Simulation summary

Fr4KF5 (I4/m)
functional: r2SCAN
m* of holes parallel to the (001) plane: 13 m₀
hole effective mass along the c axis: 0.97 m₀

triclinic NaH2As3O9 (P-1, no. 2)
functional: r2SCAN
hole mass mh at 16 degrees from [111]: 33 m₀

monoclinic Ba2CuO2I (P21/m, no. 11)
functional: r2SCAN+rVV10
b-axis hole effective mass: 6.9 m₀
hole eff. mass (7° from ab-plane normal): 35 m₀

CsPuHBr6 (P1)
functional: r2SCAN+rVV10
valence-band hole effective mass at an angle of 11° to c: 2.4 m₀
effective hole mass along a direction 10° from the a axis: 8.1 m₀

rhombohedral barium cadmium platinum oxide Ba3CdPtO6 (R-3c, no. 167)
functional: r2SCAN
m* of holes parallel to the (001) plane: 4.7 m₀
hole effective mass along the c axis: 1.3 m₀

monoclinic C10H11N3O3 (Cc, no. 9)
functional: r2SCAN+rVV10
b-axis hole effective mass: 1.0 m₀
hole effective mass along [100]: 5.0 m₀

Fr2Pt3Te4 (Fmmm)
functional: r2SCAN+rVV10
b-axis hole effective mass: 0.49 m₀
hole effective mass along the c axis: 1.6 m₀
hole effective mass along [100]: 1.7 m₀

orthorhombic ruthenium diselenide (Pnnm, no. 58)
functional: r2SCAN
hole effective mass along [100]: 0.41 m₀
b-axis hole effective mass: 1.1 m₀
hole effective mass along the c axis: 2.1 m₀